{"formula": "In3Na2Br2Cl3", "sg": "No. 8", "xc": "r2SCAN", "remark": "doubtful", "mean electron effective mass [electron masses]": 0.46}
{"formula": "CsHF2", "sg": "No. 166", "xc": "PBEsol", "mean electron effective mass [electron masses]": 0.56}
{"formula": "AlYCO", "sg": "No. 166", "xc": "LDA", "mean electron effective mass [electron masses]": 0.36}
{"formula": "ordered Mg0.5Zn0.25Cd0.25Te", "sg": "No. 6", "xc": "r2SCAN+SOC", "mean electron effective mass [electron masses]": 0.17}
{"formula": "CaSrNBr", "sg": "No. 186", "xc": "r2SCAN+D4", "mean electron effective mass [electron masses]": 0.71}
{"formula": "cadmium mercury zinc selenide (CdHgZnSe3)", "sg": "No. 156", "xc": "r2SCAN", "mean electron effective mass [electron masses]": 0.05}
{"formula": "Li6AsO5I", "sg": "No. 216", "xc": "PBEsol", "mean electron effective mass [electron masses]": 0.52}
{"formula": "MgRb2SiS4", "sg": "No. 121", "xc": "r2SCAN+D3(BJ)-ATM+SOC", "remark": "doubtful", "mean electron effective mass [electron masses]": 0.63}
{"formula": "Zn3BeTe2S2", "sg": "No. 5", "xc": "PBEsol", "mean electron effective mass [electron masses]": 0.16}
{"formula": "ordered In0.75Ga0.25Se0.5S0.5", "sg": "No. 160", "xc": "rev-vdW-DF2", "mean electron effective mass [electron masses]": 0.10}
{"formula": "SrMg7O8", "sg": "P3m1", "xc": "r2SCAN", "mean electron effective mass [electron masses]": 0.36}
{"formula": "beryllium zinc cadmium selenide (BeZn2CdSe4)", "sg": "No. 111", "xc": "r2SCAN", "mean electron effective mass [electron masses]": 0.15}
{"formula": "SnSi2Ge3", "sg": "Imm2", "xc": "LDA", "remark": "doubtful: the gap is so narrow that the bands may be inverted", "mean electron effective mass [electron masses]": 0.26}
{"formula": "tin mercury cadmium sulfide (SnHg2Cd2S5)", "sg": "No. 44", "xc": "PBEsol", "remark": "doubtful: the gap is so narrow that the bands may be inverted", "mean electron effective mass [electron masses]": 0.15}
{"formula": "ordered Ga1.5Al0.5Se0.5S2.5", "sg": "No. 8", "xc": "PBEsol", "mean electron effective mass [electron masses]": 0.21}
{"formula": "Cu2CaSiTe4", "sg": "No. 121", "xc": "HLE16", "mean electron effective mass [electron masses]": 0.89}
{"formula": "Y4Te3Se4", "sg": "No. 12", "xc": "PBEsol", "remark": "doubtful", "mean electron effective mass [electron masses]": 0.46}
{"formula": "francium bromide (FrBr2)", "sg": "No. 12", "xc": "LAK", "mean electron effective mass [electron masses]": 1.06}
{"formula": "Hf2P2Se", "sg": "No. 164", "xc": "AM05", "mean electron effective mass [electron masses]": 0.29}
{"formula": "CsCuC2", "sg": "P4/mmm", "xc": "HSE06", "mean electron effective mass [electron masses]": 0.49}
{"formula": "SrSeF6", "sg": "C2/m", "xc": "AM05", "remark": "doubtful", "mean electron effective mass [electron masses]": 1.32}
{"formula": "scandium gallium telluride (ScGaTe3)", "sg": "No. 36", "xc": "HSE06+D3(BJ)", "mean electron effective mass [electron masses]": 0.32}
{"formula": "BaSbAsO6", "sg": "No. 149", "xc": "PBEsol", "mean electron effective mass [electron masses]": 0.43}
{"formula": "HfGe3Si2N8", "sg": "R3m", "xc": "AK13", "mean electron effective mass [electron masses]": 0.45}